crystal & space group & system & functional & remark & result \\
\hline
NbTi2VS8 & P2/m & - & LDA & doubtful: it includes the strain energy of another functional's geometry & formation energy -1.3 eV/atom \\
trigonal ZrSSe & P3m1 & - & PBE+D3(BJ) & - & volume 23 Å³/atom \\
trigonal Ga2CS & P3m1 & - & GGA-PBEsol & - & mean electron effective mass 0.37 m_e \\
trigonal ordered Ga0.5In0.25Al0.25P & P3m1 & P3m1 order with 30% unlike pairs & GFN1-xTB (tight binding) & - & energy relative to the P3m1 order with 40% unlike pairs -7.553 meV/atom \\
orthorhombic InAuPdPt & Pmm2 & - & SCAN & - & computed band gap 0.0 eV \\
rhombohedral ordered In0.2Al0.8P & R3m & - & GFN1-xTB (tight binding) & - & lowest optical phonon at the zone centre (negative if imaginary) 42.90 cm⁻¹ \\
CdZnTe2 & P3m1 & - & r²SCAN+D3(BJ) & - & volume 31 Å³/atom \\
Mn3Co2Al3 & P-6m2 & on the lattice of Mn3Ir2Al3 & GGA-PBE & - & net magnetic moment 1.5 μB/atom \\